Crystal; Space group; Method; Mean Bader charge (Pd) [e]; Mean Bader charge (Au) [e]; Mean Bader charge (Sn) [e]
orthorhombic Pd6Au5Sn; Immm, orthorhombic; r²SCAN; -0.03; -0.15; 0.95